Calculated properties

When a Zn atom (bonded to 4 O; 2.51 Å from the defect) at interstitial H (charge -1; as H on metal; nearest metals Zn at 1.8 Å, In at 1.9 Å, Zn at 2.5 Å, In at 3.4 Å and Zn at 3.5 Å) in amorphous InGaZnO4 quenched at 3 K/ps is calculated with r2SCAN meta-GGA (remark: such values missed their lab check; a learned potential made the glass; usually not the lowest form at this charge; includes a lasting rearrangement of the glass), the electric quadrupole interaction constant C_Q(⁶⁷Zn) is -15.8 MHz and the η_Q is 0.74.